Simulation summary

uncovered W(100) substrate, one impact of a neutral 25 eV He atom, incident along the normal, on a line that passes 1.18 Å from W at the top and 1.37 Å from W 1.5 Å below the top, slab at 0 K, depths below the host's highest atom, negative above it; r2SCAN molecular dynamics (remark: one trajectory, not a mean); kinetic energy of the target slab 12.3 fs into the simulation 0.16 eV; kinetic energy of the target slab 14.5 fs into the simulation 0.25 eV; kinetic energy of the target slab 24.7 fs into the simulation 1.45 eV; kinetic energy of the target slab 31.7 fs into the simulation 2.12 eV; kinetic energy of the target slab 33.1 fs into the simulation 2.81 eV; kinetic energy of the target slab 45.1 fs into the simulation 2.93 eV
clean Si(100) (p(2×2), buckled dimers), one impact of a neutral 25 eV Ar atom, incident along the normal, on a line that passes 1.31 Å from Si 0.7 Å below the top and 0.90 Å from Si 1.4 Å below the top, slab at 0 K, depths below the host's highest atom, negative above it; r2SCAN molecular dynamics (remark: one trajectory, not a mean); kinetic energy of the target slab 393 fs into the simulation 7.32 eV